DFT results

Ga-site Ba in wurtzite GaN (1E20 defects/cc, defect charge -1, free-carrier scattering off) was studied in PBEsol (partly with r2SCAN force constants) + T-matrix and Boltzmann transport (remark: the same calculation in r2SCAN missed its lab check on dopants that give free carriers; the defect's scattering is probably a little low; from a small supercell, whose images affect the defect strongly), where its average phonon-defect relaxation rate 1/τ at 1 THz, force-constant change only equals 0.39 ns⁻¹, its average phonon-defect relaxation rate 1/τ at 1.5 THz, force-constant change only equals 2.5 ns⁻¹, its average phonon-defect relaxation rate 1/τ at 2 THz, force-constant change only equals 15 ns⁻¹, its average phonon-defect relaxation rate 1/τ at 3 THz, force-constant change only equals 180 ns⁻¹, its average phonon-defect relaxation rate 1/τ at 4 THz, force-constant change only equals 79 ns⁻¹ and its average phonon-defect relaxation rate 1/τ at 6 THz, force-constant change only equals 47 ns⁻¹.

C on B's site in BN (F-43m) (charge +1, no free-carrier scattering, 1e20 defects/cm³) was studied in r2SCAN + T-matrix and Boltzmann transport (remark: this method missed its lab check on dopants that give free carriers; the defect's scattering is probably a little low), where its average phonon-defect relaxation rate 1/τ at 3 THz, force-constant change only equals 0.0036 ns⁻¹, its average phonon-defect relaxation rate 1/τ at 4 THz, force-constant change only equals 0.013 ns⁻¹, its average phonon-defect relaxation rate 1/τ at 6 THz, force-constant change only equals 0.079 ns⁻¹, its average phonon-defect relaxation rate 1/τ at 8 THz, force-constant change only equals 0.27 ns⁻¹, its average phonon-defect relaxation rate 1/τ at 12 THz, force-constant change only equals 1.6 ns⁻¹ and its average phonon-defect relaxation rate 1/τ at 16 THz, force-constant change only equals 6.5 ns⁻¹.

Interstitial Mg in cubic diamond (C) (neutral point defects, number density 1·10²⁰ cm⁻³) was studied in HSE06 (partly with r2SCAN force constants) + T-matrix and Boltzmann transport (remark: the same calculation in r2SCAN missed its lab check; from a small supercell, whose images affect the defect strongly), where its average phonon-defect relaxation rate 1/τ at 4 THz, force-constant change only equals 0.95 ns⁻¹, its average phonon-defect relaxation rate 1/τ at 6 THz, force-constant change only equals 5.9 ns⁻¹, its average phonon-defect relaxation rate 1/τ at 8 THz, force-constant change only equals 25 ns⁻¹, its average phonon-defect relaxation rate 1/τ at 12 THz, force-constant change only equals 160 ns⁻¹, its average phonon-defect relaxation rate 1/τ at 16 THz, force-constant change only equals 230 ns⁻¹ and its average phonon-defect relaxation rate 1/τ at 24 THz, force-constant change only equals 220 ns⁻¹.

O-site B in rock-salt MgO (1E20 defects/cm3 of charge +3, B shifted off its lattice site (interstitial-like, adjacent vacancy), phonon scattering by carriers not included) was studied in PBEsol (partly with r2SCAN force constants) + T-matrix and Boltzmann transport (remark: the same calculation in r2SCAN missed its lab check on dopants that give free carriers; the defect's scattering is probably a little low), where its average phonon-defect relaxation rate 1/τ at 2 THz, force-constant change only equals 10 ns⁻¹, its average phonon-defect relaxation rate 1/τ at 3 THz, force-constant change only equals 49 ns⁻¹, its average phonon-defect relaxation rate 1/τ at 4 THz, force-constant change only equals 180 ns⁻¹, its average phonon-defect relaxation rate 1/τ at 6 THz, force-constant change only equals 230 ns⁻¹, its average phonon-defect relaxation rate 1/τ at 8 THz, force-constant change only equals 230 ns⁻¹ and its average phonon-defect relaxation rate 1/τ at 12 THz, force-constant change only equals 280 ns⁻¹.

Within PBEsol (partly with r2SCAN force constants) + T-matrix and Boltzmann transport, C-site Zr in 4H-CSi (P6_3mc) (4H polytype, C k site, charge state +2, Zr relaxed off-site, free-carrier scattering neglected, defect concentration 1×10²⁰ cm⁻³) (remark: the same calculation in r2SCAN missed its lab check on dopants that give free carriers; the defect's scattering is probably a little low; from a small supercell, whose images affect the defect strongly) is found to have an average phonon-defect relaxation rate 1/τ at 2 THz, force-constant change only of 0.63 ns⁻¹, an average phonon-defect relaxation rate 1/τ at 3 THz, force-constant change only of 4.0 ns⁻¹, an average phonon-defect relaxation rate 1/τ at 4 THz, force-constant change only of 25 ns⁻¹, an average phonon-defect relaxation rate 1/τ at 6 THz, force-constant change only of 170 ns⁻¹, an average phonon-defect relaxation rate 1/τ at 8 THz, force-constant change only of 200 ns⁻¹ and an average phonon-defect relaxation rate 1/τ at 12 THz, force-constant change only of 230 ns⁻¹.

An Y substitutional in diamond-cubic Ge (charge state -1, off-center Y, free-carrier scattering neglected, defect concentration 1×10²⁰ cm⁻³) was studied in PBEsol (partly with r2SCAN force constants) + T-matrix and Boltzmann transport (remark: the same calculation in r2SCAN missed its lab check on dopants that give free carriers; from a small supercell, whose images affect the defect strongly; the host's gap nearly or wholly closes in this functional; rough, as an atom is too loosely held to be harmonic; rough, as it relaxed to another structure than r2SCAN's; that move may be an artifact of one k-point; rough, as its distortion may be an artifact of one k-point), where its average phonon-defect relaxation rate 1/τ at 0.5 THz, force-constant change only equals 0.67 ns⁻¹, its average phonon-defect relaxation rate 1/τ at 1 THz, force-constant change only equals 69 ns⁻¹, its average phonon-defect relaxation rate 1/τ at 1.5 THz, force-constant change only equals 100 ns⁻¹, its average phonon-defect relaxation rate 1/τ at 2 THz, force-constant change only equals 110 ns⁻¹, its average phonon-defect relaxation rate 1/τ at 3 THz, force-constant change only equals 110 ns⁻¹ and its average phonon-defect relaxation rate 1/τ at 4 THz, force-constant change only equals 100 ns⁻¹.

Within PBEsol (partly with r2SCAN force constants) + T-matrix and Boltzmann transport, W on Al's site in zinc-blende AlP (F-43m) (charge +1, 2 unpaired electrons, no free-carrier scattering, 1e20 defects/cm³) (remark: the same calculation in r2SCAN missed its lab check on dopants that give free carriers; the defect's scattering is probably a little low; leaves out scattering by the defect's spin or reorientation) is found to have an average phonon-defect relaxation rate 1/τ at 1 THz, force-constant change only of 0.058 ns⁻¹, an average phonon-defect relaxation rate 1/τ at 1.5 THz, force-constant change only of 0.35 ns⁻¹, an average phonon-defect relaxation rate 1/τ at 2 THz, force-constant change only of 1.4 ns⁻¹, an average phonon-defect relaxation rate 1/τ at 3 THz, force-constant change only of 17 ns⁻¹, an average phonon-defect relaxation rate 1/τ at 4 THz, force-constant change only of 40 ns⁻¹ and an average phonon-defect relaxation rate 1/τ at 6 THz, force-constant change only of 42 ns⁻¹.

Be-site In in wurtzite BeO (1E20 defects/cc, defect charge -1, free-carrier scattering off) was studied in r2SCAN + T-matrix and Boltzmann transport (remark: this method missed its lab check on dopants that give free carriers; the defect's scattering is probably a little low), where its average phonon-defect relaxation rate 1/τ at 3 THz, force-constant change only equals 4.0 ns⁻¹, its average phonon-defect relaxation rate 1/τ at 4 THz, force-constant change only equals 17 ns⁻¹, its average phonon-defect relaxation rate 1/τ at 6 THz, force-constant change only equals 260 ns⁻¹, its average phonon-defect relaxation rate 1/τ at 8 THz, force-constant change only equals 210 ns⁻¹, its average phonon-defect relaxation rate 1/τ at 12 THz, force-constant change only equals 180 ns⁻¹ and its average phonon-defect relaxation rate 1/τ at 16 THz, force-constant change only equals 240 ns⁻¹.